DFT results

DFT (r2SCAN) gives Hf₄CN₂ [C2/m] an interband ε2 (3 eV) of 11 and an interband ε2 (5 eV) of 7.4.